Computed values

the IrSi/Si(110) interface, with P segregated at the interface was studied in r2SCAN meta-GGA, where its interfacial energy σ equals 0.92 J/m².
Ti5Al2C3(0001) (R-3m) grown on ZrO2(001) (P4_2/nmc) was studied in r2SCAN+rVV10 (remark: this method failed a lab check: work of separation), where its separation work equals 3.28 J/m².
Within r2SCAN+rVV10, Sn(100) on WSi2(001) (molybdenum disilicide structure) is found to have an ideal work of separation (W_sep) of 1.73 J/m², an effective work of adhesion min(W_sep, 2γ_metal) of 1.19 J/m², a Young's contact angle of 0 degrees and an interfacial separation of 2.51 Å.
Within r2SCAN+rVV10, Pnma Ni2Si(100) on R-3m Ba2PCl(10-14) is found to have a shortest interatomic distance across the interface of 2.16 Å and an interface dipole Δ of 2.22 eV.
Within r2SCAN with HSE06 band edges, the TiCu2Al/AlN(0001) interface (remark: this method failed its lab check) is found to have an electron injection barrier of 2.02 eV and a hole injection barrier of 3.59 eV.
Within r2SCAN+rVV10 with HSE06 band edges, LaRh(010) (Cmcm)/Cs2ZrCl6(110) (Fm-3m) (remark: this method failed a lab check: a barrier's change between two metals on one substrate) is found to have an electron injection barrier of 0.40 eV and a hole injection barrier of 4.53 eV.
BaZrO3(100) (Pm-3m) (distorted by relaxation) grown on Ir(100) (Fm-3m) was studied in r2SCAN+rVV10 (remark: it rests on a soft mode; an idealized interface; this method failed its lab check), where its ion-relaxed inverse interfacial capacitance Ci⁻¹ equals 0.8 m²/F and its interface contribution to EOT (relaxed ions) equals 0.3 Å.
Within r2SCAN+rVV10, MgAl2O4(110) (Fd-3m) grown on SrTiO3(110) (Pm-3m) is found to have a separation work of 2.73 J/m², a shortest interatomic distance across the interface of 1.83 Å and an interface dipole Δ of 0.51 eV.
Within r2SCAN+rVV10, MgTe(10-10) (P6_3mc) grown on Bi2Te3(0001) (R-3m) is found to have a separation work of 0.31 J/m², a shortest interatomic distance across the interface of 3.03 Å and an interface dipole Δ of 0.69 eV.
the AuIn2/SiGe(100) interface was studied in r2SCAN meta-GGA, where its interfacial energy σ equals 0.76 J/m².
Within r2SCAN+rVV10 with HSE06 band edges, Amm2 BaTiO3(010) on Fddd Ag2SeO4(011) is found to have a valence band lineup (BaTiO3 measured from Ag2SeO4) of 0.19 eV and a conduction band lineup (BaTiO3 measured from Ag2SeO4) of 1.67 eV.
Within r2SCAN+rVV10, a Pb(111) coating on MoN(10−10) is found to have an ideal work of separation (W_sep) of 0.96 J/m², an effective work of adhesion min(W_sep, 2γ_metal) of 0.93 J/m², a Young's contact angle of 0 degrees and an interfacial separation of 2.31 Å.
F-43m SiGe(110) on F-43m CuBr(110) was studied in r2SCAN+rVV10 with dielectric-dependent hybrid r2SCAN band edges (remark: not checked against measurements), where its valence band lineup (SiGe measured from CuBr) equals 0.97 eV and its conduction band lineup (SiGe measured from CuBr) equals -0.70 eV.
Se in place of Ge at the interface of TiGe2(010) on Ge(001) (1.24×10¹⁴ per cm²) was studied in r2SCAN meta-GGA (remark: the Fermi level reaches a band edge; an idealized interface; this method failed its lab check), where its ΔφBn, doped minus clean interface equals 0.02 eV.
TiSi(210) (Pnma) grown on TeO3(01-12) (R-3c) was studied in r2SCAN+rVV10 (remark: this method failed a lab check: work of separation), where its separation work equals 5.68 J/m².
a Ta(110) coating on MgAl2O4(001) was studied in r2SCAN+rVV10, where its interfacial separation equals 2.41 Å.